Computed values

- indium gallium oxide (amorphous, 1 In per 5 Ga), Ga atom (bonded to 5 O; to 4 O without the defect; 2.47 Å from the defect) at interstitial H (charge +1; as a hydroxyl; nearest metals Ga at 2.5 Å, Ga at 2.6 Å, In at 2.8 Å, Ga at 2.8 Å and In at 2.9 Å): LAK on r2SCAN geometries (remark: such values missed their lab check; a learned potential made the glass) ⁷¹Ga NMR quadrupolar coupling parameter C_Q -24.3 MHz
- P1 Ta1 in I41md, unsupported (001) film with a thickness of 1.14 nm, made, asymmetric slab of 8 atomic layers, ordered H adlayer (9 atoms/nm²) on the Ta-terminated top surface, T = 300 K, transport along the higher-conductance in-plane <100> direction, projected onto atomic spheres: r2SCAN G_layer/G_total (ballistic, layer 6 from the top, P) 1.9 %, G_layer/G_total (ballistic, layer 7 from the top, Ta) 12.0 %, G_layer/G_total (ballistic, layer 8 from the top, P) 6.5 %
- ZrF3-OSi(OH)3 (cluster model of zirconium silicate) undergoing acid hydrolysis of its Zr-O bond by H3O⁺ in water, explicit solvation by 3 extra waters, 1 molar etchant, hydrolytic mechanism: r2SCAN-D4/SMD//B3LYP-D4 (remark: this method missed its lab check; the change with temperature is unreliable; B3LYP-D4 and ωB97M-V disagree, so the saddle may be misplaced; the metal has fewer neighbors than in many solids, so may react far more easily than its film; the metal may hold too few waters; ωB97M-V's barriers on metals are below measured ones; forms with a further bridge, which can be much lower, were left out) decadic logarithm of the Eyring–Polanyi rate per bond in s⁻¹ at 80 °C with etchant at 1 mol dm⁻³ 10.8, decadic logarithm of the Eyring–Polanyi rate per bond in s⁻¹ at 160 °C with etchant at 1 mol dm⁻³ 11.2
- hydroxylated α-Al2O3(1-102), with 4.1 terminal OH and 4.1 bridging OH per nm², after adsorbing 4.9 HCl per nm², removal of one surface atom as AlCl3(g), periodic surface cell, 1.22 nm² in area: HSE06//r2SCAN+rVV10 (remark: not checked against measurements; an upper bound; the starting surface has a lower form) ΔE_removal at the most favorable site found, with any ligands drawn from the surface 3.26 eV
- reaction HCl* → Cl* + H* on Al/Co-terminated CoAl(110) precovered with 7.7 Cl per nm², slab area 0.91 × 10⁻¹⁴ cm² per cell: RPBE//rev-vdW-DF2 (remark: not checked against measurements) energy of reaction with all species adsorbed separately -0.70 eV
- one In adatom at the triangular-microfaceted B step of the Zn(0001) surface: PBEsol (remark: the same calculation in r2SCAN+rVV10 missed its lab check on barriers) diffusion barrier for hopping along the lower step edge 0.069 eV, activation energy for hopping down over the step edge, starting at the upper edge 0.215 eV, step-descent barrier by exchange, from the upper step edge 0.193 eV
- amorphous 1:3:6 indium-gallium-zinc oxide, Zn atom (bonded to 4 O; 2.42 Å from the defect) at interstitial H (charge -1; as a hydroxyl; nearest metals Zn at 2.4 Å, Ga at 2.4 Å, Ga at 2.6 Å, Ga at 2.8 Å and Zn at 3.1 Å): r2SCAN (remark: not checked against measurements; a learned potential made the glass; metals trap two of the electrons, and in HSE06 such forms are almost never as stable as charge +1; without the cell's charged background, about 0.2 eV higher per unit of positive charge; with the core hole its sign may differ) initial-state Zn 1s binding energy relative to the average for zinc in the defect-free film 0.25 eV, change in the atom's initial-state Zn 1s binding energy on introducing the defect -0.01 eV
- gallium zinc oxide (amorphous, 5 Ga per 1 Zn), Ga atom (neighbours O at 1.82, 1.82, 1.82 and 1.91 Å; nearest metal Ga at 3.02 Å), non-defective cell, melt-quench realization 4: HSE06 ΔSCF on r2SCAN geometries (remark: not checked against measurements; a learned potential made the glass) XPS chemical shift ΔE_b of the Ga 2p level relative to its mean in the defect-free film 0.11 eV
- elementary step HCOOH(ad) → CHOH(ad) + O(ad) on acac-modified Rh(111) (ligand density 1.9 nm⁻²), 1.57 nm² cell, acac: acetylacetonate: r2SCAN+rVV10//rev-vdW-DF2 (remark: not checked against measurements; the slab's lower magnetic state isn't used) energy of reaction with all species adsorbed separately 0.12 eV
- the aqueous cleavage of the Si-H bond of Si-H on the dimer of a nine-atom cage cut from Si(100) and capped with H (a cluster model of silicon) by HF2⁻ with NH4⁺, 3 further explicit waters, etchant at 1 mol/L, its parts already together, associative path: PBE0-D3(BJ)/SMD//B3LYP-D4 (remark: this method missed its lab check) largest free energy barrier at 25 °C measured from the reactants or any preceding minimum 112.5 kJ/mol, log10(k_Eyring/s⁻¹) per bond at 25 °C with 1 mol/L pre-associated etchant -6.9
- the gas-phase protolysis AlF3 + HBr → AlBrF2 + HF: PBE0-D3(BJ)//ωB97X-D3(BJ) enthalpy change from reactants to products at 298 K 19.3 kJ/mol
- amorphous SiO2 slab bearing 4.1 OH per square nanometer of surface, band of the Si-O stretch of O bonded to Mo and Si (mixed with the Si-O stretch of OH bonded to Si; 2 modes per cell) at the reacting site after the step O-H* + (O)2MoCl3* → (O)3MoCl2* + HCl (earlier: MoCl5 binds at O-H and loses Cl as HCl, then the grafted group loses Cl as HCl to another O-H), computational cell 1.5 nm² in area: r2SCAN+rVV10 (remark: not checked against measurements; one small patch, and a learned potential made the glass; the product may have lower forms) IR intensity per cell with the field normal to the surface 24 km/mol